At the hybrid DFT (HSE06) level, ZnInAsSe in No. 31 shows a calculated electronic band gap of 1.00 eV. According to hybrid DFT (HSE06), Mg8Hg7RhTe16 in R3m has a calculated electronic band gap of 0.83 eV. At the DFT (PBEsol) level, Au2Ti4N3 in P-3m1 shows a calculated electronic band gap of 0.00 eV. At the hybrid DFT (HSE06) level, Al8V7O24(PO4) in No. 1 shows a calculated electronic band gap of 1.78 eV. According to hybrid DFT (HSE06), Y4Sc2O9 in No. 12 has a calculated electronic band gap of 5.35 eV. According to hybrid DFT (HSE06), YMgAlSiO6 in No. 73 has a calculated electronic band gap of 6.34 eV. At the hybrid DFT (HSE06) level, GaSi3O3N3 in P-6m2 shows a calculated electronic band gap of 1.90 eV. At the hybrid DFT (HSE06) level, Cd4SiTe6 in Cc shows a calculated electronic band gap of 1.11 eV.